Calculated properties

DD-r²SCAN + one-dimensional multiphonon theory with HSE06 coupling run on diamond cubic Si [Fd-3m], In on Si's site next to interstitial C, net spin 1 μB at charge 0 and 0 μB at charge -1 (remark: other routes probably dominate; such values missed their lab check badly, and real capture can be far faster) finished: direct NMP electron capture cross section, 300 K, charge state 0 = 1e-18 cm²
HISS + one-dimensional multiphonon theory with HSE06 coupling run on rhombohedral lanthanum aluminate, Bi dopant on an Al site, net spin 1 μB at charge +1 and 0 μB at charge 0 (remark: one charge is never the lowest (negative U); other routes probably dominate; such values missed their lab check badly, and real capture can be far faster) finished: direct NMP electron capture cross section, 300 K, charge state +1 = 3.1e-23 cm²